DFT results

crystal, space group, functional, formation enthalpy [eV/atom]
Ga1 Sb1 Zr2, "Amm2, No. 38", GGA-PBEsol, -0.68